DFT results

Cr5Ge (No. 65) by r2SCAN -> ΔHf 0.19 eV per atom
YMoN2 (No. 166) by PET-OMAD-S (machine-learned potential) (remark: without LO-TO splitting) -> highest phonon wavenumber at q = 0 (without LO–TO splitting) 586 cm⁻¹
LiAlC4N4 (No. 215) by PBEsol -> minimum optical phonon frequency ω_min at the Γ point (imaginary modes negative) 55.94 cm⁻¹, mean clamped-ion dielectric constant 2.005, isotropically averaged refractive index n(λ → ∞) 1.416, ne − no 0.000
ordered Mg0.125Zn0.875S (No. 121) by r2SCAN -> me* 0.21 mₑ
Ti2FePtCo2Al2 (No. 115) by r2SCAN (remark: doubtful) -> ΔHf -0.68 eV per atom
C16H22N2O4S (No. 1), at p = 4 GPa by optB88-vdW -> hole effective mass (harmonic mean over directions) 0.804 mₑ
Mg3ZnSTeSe2 (No. 38) by B1WC -> cell volume per atom 25.6 Å³/atom
AuSn2Bi (No. 166) by PET-OMat-S (machine-learned potential) -> ΔE relative to P21/m 82.13 meV atom⁻¹
Y3CoAg2 (No. 123) by r2SCAN -> bulk modulus B 73 GPa
Zr2MnIr2RuAl2 (No. 115) by HSE06 (remark: doubtful) -> minimum optical phonon frequency ω_min at the Γ point (imaginary modes negative) 91.95 cm⁻¹
ZrTaNb (P3m1) by PBEsol -> cell volume per atom 18.9 Å³/atom
W4SiC (P4/mcc) by r²SCAN-L (remark: doubtful: it includes the strain energy of another functional's geometry) -> ΔHf 0.17 eV per atom